Pt₂TiLaGe₂ (P3̄m1) by LDA (VWN) → theoretical Eg 0.00 eV
Pt3Al (Pm-3m), +1.6% biaxial strain in the (110) plane, other dimensions held by HSE06 → theoretical Eg 0.00 eV
CdZnMg₂SeTe₃ (Pm) by EV93 → theoretical Eg 2.02 eV
ZnMn₃La₂Si₄ (P4̄m2), spin polarisation off by r²SCAN → theoretical Eg 0.00 eV
Sn₂NiCoCa (I4̄m2) by HSE06 → theoretical Eg 0.00 eV
NiPd₂Fe₄Mn (P4/mmm) by TPSS → theoretical Eg 0.00 eV
Co₂B₃ (P6₃/mmc) by TASK → theoretical Eg 0.00 eV
TiBr₂I₂ (Cmmm), +1.8% shear deformation between [001] and [100] by HSE06+D3 → theoretical Eg 1.28 eV
D019 AlTi₃, under biaxial strain of +2.4% in the (101̄0) plane, other dimensions fixed by r²SCAN-L → theoretical Eg 0.00 eV [observed: unstrained AlTi3 (P63/mmc): band gap 0 eV (metallic, no gap)]
TaNbNi (P4/nmm) by WC → theoretical Eg 0.00 eV
HgMgSe₂ (R3m) by LC-ωPBE → theoretical Eg 5.50 eV
Sb₄SeO₇ (P1̄) by B3PW91 → theoretical Eg 1.12 eV
Mg₃Cd₃SSe₅ (P3m1) by mTASK → theoretical Eg 3.06 eV
HgCdSSe (Ima2), under biaxial strain of +3% in the (001) plane, other dimensions fixed by B3LYP → theoretical Eg 0.98 eV
FeMn (P3̄m1) by HISS → theoretical Eg 0.00 eV
SnNiRu₂ (P4/mmm) by PBEsol+SOC → theoretical Eg 0.00 eV